Computed values

* AlN (P63mc), wurtzite structure, in shear on (11-22) along [11-2-3], other stresses relaxed: RPBE Cauchy shear stress τ under 14.7% shear deformation 13.1 GPa, Cauchy shear stress τ under 15.8% shear deformation 13.1 GPa, Cauchy shear stress τ under 17.5% shear deformation 11.9 GPa
* one K atom on free-standing monolayer 1H-WSe2 with one Se vacancy in the upper face: r2SCAN+rVV10 (remark: not checked against measurements) through-sheet diffusion barrier from above, starting at the landing site 8.59 eV, penetration barrier from below, relative to the landing site 8.05 eV
* wurtzite ZnO containing 4.17 at.% strontium relative to total cations, no applied stress, one SQS realization with cell contents Zn46Sr2O48: r²SCAN (remark: not checked against measurements) thickness-extensional coupling factor squared, k_t² 8.6 %
* bare W(110) surface, ordered monolayer of the carboxylic acid C19H38O2 (R-COOH → RCOO* + ½ H2, R = octadecyl), 3.54 molecules/nm², 1 per cell: rev-vdW-DF2 (remark: this kind of calculation missed its lab check; a carboxylate has bent over, and binds through its carbon too) monolayer thickness d between the uppermost atoms of the uncoated substrate and of the molecules, neglecting H 15.9 Å
* gas-phase reaction V(NtBu)(OiPr)3 → V(NtBu)H(OiPr)2 + Me2CO: ωB97M(2)//PBE0-D3(BJ) (remark: not checked against measurements) ΔrH(298 K) 177.1 kJ mol⁻¹
* short-circuited Rh(001)/PbTiO3(001)/Rh(001) capacitor with a tetragonal P4mm film, 17 cation planes thick, ending in TiO2, fcc Rh strained to fit the film, abrupt single-domain model: r2SCAN+rVV10 (remark: not checked against measurements; carriers spilled into the film in r2SCAN+rVV10, so barriers and fields reflect a pinned band edge, not the interface) zero-field polarization along the film normal for the mid-film geometry 74.5 μC/cm2, dielectric displacement at the film centre 72.6 μC/cm2
* gas-phase dissociative ionization e⁻ + TiCl4(PMe3) → TiCl4⁺ + PMe3 + 2 e⁻: B2GP-PLYP-D3(BJ)//ωB97X-D3(BJ) (remark: not checked against measurements) thermodynamic threshold energy at 0 K 12.25 eV
* antipolar Pbca phase of Hf0.5Zr0.5O2 with Nd substituted on 12.5% of the cation sites and 3.12% of the O sites vacant for charge compensation, no applied stress, one SQS realization with cell contents Hf14Zr14Nd4O62: PBEsol (remark: not checked against measurements) shortest cell edge in the pseudocubic setting 5.082 Å, second-longest pseudocubic lattice parameter 5.142 Å, length of the longest pseudocubic cell edge 5.270 Å